* 4H-silicon carbide, Mg_{Si}–Si_{C} complex, 4H polytype, charge +1, spin 1/2, on the hexagonal site of Si and the quasi-cubic site of C, about Cs symmetry, nucleus: Si with 3 C at 1.86 to 1.89 Å and 1 Si at 2.47 Å, 2.47 Å from the atom with the most spin, mean of 2 alike: HSE06 hybrid DFT (remark: this charge is never the stable one) Voronoi spin population of the atom 0.165 electrons, spin-up minus spin-down s occupation in the atom's PAW sphere 0.013 electrons, p-orbital spin population in the atom's PAW sphere 0.067 electrons, d-projected spin magnetization within the atom's PAW sphere 0.009 electrons